Calculated properties

a single adsorbed Al atom on Al(111) surface-alloyed with Cr to 25% of the top layer was studied in transition-state theory on RPBE with PBEsol's prefactor (remark: not checked against measurements; the added element's arrangement is assumed; only a scale, as the barrier is under 3 kT), where its hopping rate per path in the easiest direction at 250 °C equals 4.7e+10 s⁻¹ and its hopping rate per path in the easiest direction at 400 °C equals 9.1e+10 s⁻¹. Within transition-state theory on RPBE with r2SCAN+rVV10's prefactor, a single Zr atom adsorbed on Ir(100) (remark: the same calculation in r2SCAN+rVV10 missed its lab check on barriers) is found to have a hopping rate per path in the easiest direction at 25 °C of 3.2e-05 s⁻¹, a hopping rate per path in the easiest direction at 100 °C of 0.080 s⁻¹, a hopping rate per path in the easiest direction at 250 °C of 590 s⁻¹ and a hopping rate per path in the easiest direction at 400 °C of 83000 s⁻¹. a single S adatom on Cu(100) was studied in transition-state theory on RPBE with r2SCAN+rVV10's prefactor (remark: the same calculation in r2SCAN+rVV10 missed its lab check on barriers), where its hopping rate per path in the easiest direction at 25 °C equals 0.047 s⁻¹, its hopping rate per path in the easiest direction at 100 °C equals 31 s⁻¹, its hopping rate per path in the easiest direction at 250 °C equals 51000 s⁻¹ and its hopping rate per path in the easiest direction at 400 °C equals 3.1e+06 s⁻¹. a single W adatom on Mo(110) with Ti in a quarter of its top layer was studied in transition-state theory on RPBE with r2SCAN+rVV10's prefactor (remark: not checked against measurements; the added element's arrangement is assumed), where its hopping rate per path in the easiest direction at 25 °C equals 1.6e-10 s⁻¹, its hopping rate per path in the easiest direction at 100 °C equals 4.3e-06 s⁻¹, its hopping rate per path in the easiest direction at 250 °C equals 0.50 s⁻¹ and its hopping rate per path in the easiest direction at 400 °C equals 320 s⁻¹. Within transition-state theory on r2SCAN+rVV10, an isolated Pb adatom on NH-terminated TiN(111) (1 ML NH on the sites of the next N layer) (remark: this method missed its lab check on barriers; an idealized termination) is found to have a hopping rate per path in the easiest direction at 25 °C of 870000 s⁻¹, a hopping rate per path in the easiest direction at 100 °C of 1.9e+07 s⁻¹, a hopping rate per path in the easiest direction at 250 °C of 6.5e+08 s⁻¹ and a hopping rate per path in the easiest direction at 400 °C of 4.6e+09 s⁻¹. Within transition-state theory on RPBE with PBEsol's prefactor, a single Re atom adsorbed on Rh(111) (remark: the same calculation in r2SCAN+rVV10 missed its lab check on barriers) is found to have a hopping rate per path in the easiest direction at 25 °C of 95000 s⁻¹, a hopping rate per path in the easiest direction at 100 °C of 3.1e+06 s⁻¹, a hopping rate per path in the easiest direction at 250 °C of 1.6e+08 s⁻¹ and a hopping rate per path in the easiest direction at 400 °C of 1.5e+09 s⁻¹. a single Pt adatom on one layer of pseudomorphic Cu on Pt(111) was studied in transition-state theory on r2SCAN+rVV10 (remark: not checked against measurements; the program warned about an electronic state; the added element's arrangement is assumed; the prefactor is assumed, and may be tenfold off), where its hopping rate per path in the easiest direction at 25 °C equals 3.4e+10 s⁻¹ and its hopping rate per path in the easiest direction at 100 °C equals 1.2e+11 s⁻¹. Within transition-state theory on HSE06//r2SCAN+rVV10 with r2SCAN+rVV10's prefactor, Ga_1 on clean MgO(100) (remark: the same calculation in r2SCAN+rVV10 missed its lab check on barriers; only a scale, as the barrier is under 3 kT) is found to have a hopping rate per path in the easiest direction at 250 °C of 1.2e+11 s⁻¹ and a hopping rate per path in the easiest direction at 400 °C of 2.1e+11 s⁻¹.